Computed values

AlGaO$_3$(11-20) surface (R3c), 9.7 Å thick layer | HSE06@PBE | electron affinity χ: 4.2 eV
GaIn$_2$P$_3$ (P3m1), indium-site germanium ($\mathrm{Ge_{In}}$) (site 2 of 2), 1 out of 8 | LAK (remark: doubtful: it includes the strain energy of another functional's geometry) | energy of substitution: 1.7 eV
α-Fe(001) surface, 12.5 Å thick layer | MEAM (force field) | surface energy per unit area: 2.5 J m-2 [expt.: Fe (Im-3m): mean surface energy 1.95 J/m² (in ultra high vacuum or helium)]
Al$_2$In$_3$As$_2$Sb$_3$ (Imm2) | DFT-PBE | B$_0$: 46 GPa
CsNiCl3-type CdCsBr$_3$(10-10) surface, 20.5 Å thick layer | revPBE | ionization potential (IP): 5.7 eV
VTiO$_4$ (Cmmm), titanium-site aluminum ($\mathrm{Al_{Ti}}$), 1 out of 4 | DFT-PBE | lattice parameter a: 6.434 angstrom | b: 6.546 angstrom | cell parameter along the c axis: 2.890 angstrom | mean dopant–neighbour distance over the 6 closest atoms: 1.920 angstrom | per-atom volume change ΔV/V$_0$: -2.275 %
NiPd$_2$IrGe$_2$ (P2$_1$/m), neutral nickel antisite on the germanium site ($\mathrm{Ni_{Ge}}$) (next to 3 Ir, 1 Ni and 5 Pd), 24-atom host supercell | DFT-PBE | avg. 1NN radial relaxation around the defect (+ outward, − inward): -0.007 angstrom | largest host-atom relaxation distance: 0.257 angstrom
SnSi$_2$GeO$_8$ (Pm) | DFT-PBE | average electron effective mass: 0.31 m₀